Simulation summary

crystal	case	method	remark	r(C-H) at charge 0 [Å]	harmonic C-H stretch wavenumber, charge state 0 [1/cm]	anharmonic C-H stretch wavenumber, charge state 0 [1/cm]	harmonic ω(C-D) at charge state 0 [1/cm]	ν_anh(C-D), charge 0 [1/cm]
C on N's site with added H near the interface of Al2O3 on GaN(0001)	6.1 Å into the GaN from interface 2, the N face, (000-1), of GaN against Al2O3	r2SCAN meta-GGA	one site in one model; this method missed its lab check	1.095	3013	2880	2212	2140
Si dangling bond (backed by two Si and one O) with added CH3 near the interface of HfO2/SiO2 on Si(001)	d = 0.5 Å into Si, interface 4: lower Si(001)/SiO2	r2SCAN meta-GGA	one site in one model; its depth differs with its charge; this method missed its lab check	1.094	3060	2943	2246	2183
O dangling bond (backed by one Si) with added CH3 near the interface of SiO2 on Si0.75Ge0.25(001) strained to Si	5.4 Å into the a-SiO2 from interface 1	r2SCAN meta-GGA	one site in one model; this method missed its lab check	1.090	3076	2953	2258	2192